DFT results

| Crystal | Symmetry | Case | Theory | Density of states within about 0.2 eV of the Fermi level [states/eV per atom] |
|---|---|---|---|---|
| Zr2TaSiC4 | P3m1, no. 156 | (11-20) surface plane, 8.5 Å thick film | r²SCAN | 0.257 |